Computed values

With r2SCAN meta-GGA, we obtain for a neutral oxygen-site vacancy in NiO15V9 (P-1) (O-rich growth conditions) a formation energy E_f of 5.2 eV. Calculations on a neutral copper-site vacancy in CsCu2Te4V (Ama2) (Cu-rich growth conditions) with r2SCAN meta-GGA yield a formation energy E_f of 1.0 eV. With r²SCAN+rVV10, we obtain for a neutral erbium-site vacancy in Er2RhSi3 (Fddd) (Er-rich growth conditions) a formation energy E_f of 5.0 eV. Calculations on a neutral O vacancy in Sr2FeTiO6 (R-3m) (O-rich) with r²SCAN+U yield a formation energy E_f of 0.7 eV.